## O vacancy close to the SiO₂/Al₀.₂₅Ga₀.₇₅N interface for the two polar orientations of Al₀.₂₅Ga₀.₇₅N, 3.6 Å into amorphous SiO₂ from interface 1 (metal-polar Al₀.₂₅Ga₀.₇₅N(0001)/SiO₂), site bonded to 2 Si
HSE06 results
remark: one site in one model; this method missed its lab check
vertical charge transition level above the Al₀.₂₅Ga₀.₇₅N VBM (charge +1 → +2): 0.54 eV
E_relax after vertical transition (+1 → +2): 1.99 eV
ΔQ = (Σ mi ΔR_i²)^½ between charge states +2 and +1: 3.7 amu^½ Å

## an Al vacancy near the interface of Al2O3 on Al0.25Ga0.75N(0001), 4.1 Å into the Al0.25Ga0.75N from interface 2, the N face, (000-1), of Al0.25Ga0.75N against Al2O3, at a site bonded to 4 N
HSE06 results
remark: one site in one model; this method missed its lab check
vertical charge transition level above the Al₀.₂₅Ga₀.₇₅N VBM (charge -2 → -3): 3.18 eV
E_relax after vertical transition (-2 → -3): 0.76 eV
vertical charge transition level above the Al₀.₂₅Ga₀.₇₅N VBM (charge -3 → -2): 1.80 eV
E_relax after vertical transition (-3 → -2): 0.61 eV
ΔQ = (Σ mi ΔR_i²)^½ between charge states -2 and -3: 1.8 amu^½ Å